With hybrid DFT (HSE06), we obtain for threefold-coordinated Si atom bonded to two Si and one O, close to the interface of Hf₀.₅Zr₀.₅O₂/SiO₂ on Si(001) (0.6 Å into the Si from interface 1, the upper (001) face of Si against SiO2, total charge 0, reaction: Si• + H2 → Si-H + H) (remark: one path at one site in one model; the released atom ends up bonded, not free; this method missed its lab check) an energy of the initial state with respect to the neutral dangling bond plus free H₂ of 0.15 eV, an ETS relative to neutral DB + H₂(g) of 1.02 eV, an energy of the reaction-path end point relative to the neutral dangling bond and H₂ at infinite separation of 0.29 eV and an energy of the separated products relative to the separated reactants of 1.01 eV.
Calculations on a substitutional silver impurity at the titanium site (Ag_Ti) in hexagonal TiB₂ in P6/mmm with RPBE on r²SCAN geometries (remark: not checked against measurements; may not be converged with the cell's size) yield an Ag impurity formation energy, referenced to bulk Ag and bulk Ti of 6.59 eV.